Computed values

a-In-Zn-O (cation ratio In:Zn = 5:1), Zn atom (bonded to 4 O; 3.48 Å from the defect) at an O vacancy holding one H (charge -1; as H on metal; the missing O was bonded to 3 In; nearest metals In at 1.9 Å, In at 2.0 Å, In at 3.4 Å, In at 3.5 Å and Zn at 3.5 Å) | LAK on r2SCAN geometries (remark: such values missed their lab check; a learned potential made the glass; it may ionize in a larger cell; metals trap two of the electrons, and in HSE06 such forms are almost never as stable as charge +1) | quadrupole coupling C_Q of ⁶⁷Zn: 25.1 MHz
a-InGaZnO (In:Ga:Zn = 1:2:1), Zn atom (neighbours O at 1.91, 1.94, 2.05 and 2.32 Å; nearest metal Ga at 3.00 Å; 2.55 Å from the defect) at an O vacancy (charge +2; the missing O was bonded to 1 In, 1 Ga and 1 Zn; nearest metals Zn at 2.5 Å, In at 2.8 Å, Ga at 2.9 Å, Ga at 3.2 Å and Zn at 3.3 Å) | HSE06 on r2SCAN geometries (remark: such values missed their lab check; a learned potential made the glass) | quadrupole coupling C_Q of ⁶⁷Zn: 36.9 MHz | field-gradient asymmetry η: 0.81
amorphous InGaZnO$_4$, Zn atom (with a share of the trapped electrons; neighbours O at 1.94, 1.99 and 1.99 Å; nearest metal In at 2.58 Å; 2.2 Å from the defect) at an O vacancy with one H 2.7 Å away (charge -1; as H on metal; the missing O was bonded to 1 In and 3 Zn; the metals nearest to the vacant site are In at 1.4 Å, Zn at 2.2 Å, Zn at 2.4 Å, Zn at 3.0 Å and In at 3.2 Å) | LAK on r2SCAN geometries (remark: such values missed their lab check; a learned potential made the glass; metals trap two of the electrons, and in HSE06 such forms are almost never as stable as charge +1; includes a lasting rearrangement of the glass) | quadrupole coupling C_Q of ⁶⁷Zn: 11.5 MHz | field-gradient asymmetry η: 0.32
a-Ga-Zn-O (cation ratio Ga:Zn = 1:2), Zn atom (bonded to 4 O; 3.94 Å from the defect) at an O vacancy (charge +2; the missing O was bonded to 1 Ga and 3 Zn; nearest metals Zn at 2.1 Å, Ga at 2.3 Å, Zn at 2.5 Å, Zn at 2.7 Å and Zn at 2.9 Å) | HSE06 on r2SCAN geometries (remark: such values missed their lab check; a learned potential made the glass; includes a lasting rearrangement of the glass) | quadrupole coupling C_Q of ⁶⁷Zn: 27.3 MHz
a-Ga-Zn-O (cation ratio Ga:Zn = 2:1), Zn atom (bonded to 4 O; to 5 O without the defect; 2.71 Å from the defect) at an O vacancy (charge +2; the missing O was bonded to 2 Ga and 2 Zn; nearest metals Ga at 2.1 Å, Ga at 2.3 Å, Zn at 2.4 Å, Zn at 2.7 Å and Ga at 3.6 Å) | HSE06 on r2SCAN geometries (remark: such values missed their lab check; a learned potential made the glass) | quadrupole coupling C_Q of ⁶⁷Zn: 20.8 MHz
a-In-Zn-O (cation ratio In:Zn = 1:2), Zn atom (bonded to 4 O; to 5 O without the defect; 2.94 Å from the defect) at an O vacancy (charge +2; the missing O was bonded to 2 In and 2 Zn; nearest metals In at 2.4 Å, Zn at 2.5 Å, Zn at 2.7 Å, In at 2.8 Å and Zn at 2.9 Å) | HSE06 on r2SCAN geometries (remark: such values missed their lab check; a learned potential made the glass; includes a lasting rearrangement of the glass) | quadrupole coupling C_Q of ⁶⁷Zn: 20.0 MHz
a-In-Zn-O (cation ratio In:Zn = 2:1), Zn atom (with a share of the trapped electrons; neighbours O at 1.94, 1.94 and 2.29 Å; nearest metal In at 2.72 Å; 2.82 Å from the defect) at an O vacancy holding one H (charge -1; as H on metal; the missing O was bonded to 4 In; nearest metals In at 1.7 Å, In at 2.4 Å, In at 2.5 Å, In at 2.5 Å and Zn at 2.8 Å) | r2SCAN (remark: such values missed their lab check; a learned potential made the glass; it may ionize in a larger cell; metals trap two of the electrons, and in HSE06 such forms are almost never as stable as charge +1; includes a lasting rearrangement of the glass) | quadrupole coupling C_Q of ⁶⁷Zn: 29.0 MHz | field-gradient asymmetry η: 0.18
a-Ga-Zn-O (cation ratio Ga:Zn = 1:5), Zn atom (bonded to 4 O; 3.87 Å from the defect) at an O vacancy (charge 0; the missing O was bonded to 1 Ga and 3 Zn; nearest metals Zn at 1.4 Å, Zn at 1.8 Å, Zn at 1.9 Å, Ga at 3.0 Å and Zn at 3.4 Å) | r2SCAN (remark: such values missed their lab check; a learned potential made the glass; includes a lasting rearrangement of the glass) | quadrupole coupling C_Q of ⁶⁷Zn: -18.7 MHz | field-gradient asymmetry η: 0.75
a-InGaZnO (In:Ga:Zn = 1:3:6), Zn atom (bonded to 4 O; 2.67 Å from the defect) at an O vacancy (charge +2; the missing O was bonded to 1 Ga and 3 Zn; nearest metals Ga at 2.0 Å, Zn at 2.1 Å, Zn at 2.7 Å, Zn at 2.8 Å and Ga at 3.4 Å) | LAK on r2SCAN geometries (remark: such values missed their lab check; a learned potential made the glass) | quadrupole coupling C_Q of ⁶⁷Zn: 33.1 MHz
a-InGaZnO (In:Ga:Zn = 5:1:3), Zn atom (bonded to 4 O; 2.87 Å from the defect) at an O vacancy (charge 0; the missing O was bonded to 2 In and 2 Zn; nearest metals Zn at 1.5 Å, In at 1.9 Å, In at 2.0 Å, Zn at 2.9 Å and Zn at 3.5 Å) | r2SCAN (remark: such values missed their lab check; a learned potential made the glass; the structure isn't a minimum in HSE06) | quadrupole coupling C_Q of ⁶⁷Zn: 21.5 MHz | field-gradient asymmetry η: 0.32
a-InGaZnO (In:Ga:Zn = 1:1:2), Zn atom (bonded to 4 O at 1.90 to 2.07 Å), melt-quench model no. 8, without defects | r2SCAN with semicore states (remark: such values missed their lab check; a learned potential made the glass) | quadrupole coupling C_Q of ⁶⁷Zn: 25.2 MHz
amorphous In-Zn oxide (In:Zn = 1:3), Zn atom (neighbours O at 1.95, 2.00, 2.14 and 2.19 Å; H at 1.65 Å; nearest metal Zn at 2.79 Å; 1.65 Å from the defect) at interstitial H (charge -1; as H on metal; nearest metals Zn at 1.7 Å, Zn at 1.8 Å, Zn at 2.4 Å, Zn at 3.0 Å and Zn at 3.3 Å) | HSE06 on r2SCAN geometries (remark: such values missed their lab check; a learned potential made the glass; it may ionize in a larger cell; usually not the lowest form at this charge) | quadrupole coupling C_Q of ⁶⁷Zn: 8.6 MHz | field-gradient asymmetry η: 0.49